Simulation summary

Task: estimate the r²SCAN+U result for ScTiOsO6 in P321.
Answer: E_form -2.66 eV/atom